DFT results

SrPTe3 (P21/c), P vacancy / hybrid DFT (HSE06) / transition level (1+/1−) above Ev: 1.15 eV / transition level (1+/1−) below Ec: 0.70 eV
WYN3 (P2_1/m, monoclinic), point defect Zr_Y / hybrid DFT (HSE06) / donor level (1+/0) above Ev: 2.36 eV / donor level (1+/0) below Ec: 0.03 eV
Sn2Hg3Ag4Se9 (P1, triclinic), point defect V_Se, at (-0.04, 0.34, 0.41), Wyckoff 1a / r²SCAN+rVV10 with HSE06 band edges (remark: further charges may be stable) / transition level (2+/0) above Ev: 0.05 eV / transition level (2+/0) below Ec: 0.95 eV
AgBiCr2O8 (I-4), Cr vacancy, site 2d at 0 0.5 0.75 / hybrid DFT (HSE06) (remark: By its imaginary polar vibration the perfect crystal would distort at 0 K, and these numbers are for the undistorted form) / double donor level (2+/1+) above Ev: 0.49 eV / double donor level (2+/1+) below Ec: 2.05 eV / double acceptor level (1−/2−) above Ev: 1.49 eV / double acceptor level (1−/2−) below Ec: 1.05 eV / transition level (2−/6−) above Ev: 1.54 eV / transition level (2−/6−) below Ec: 1.00 eV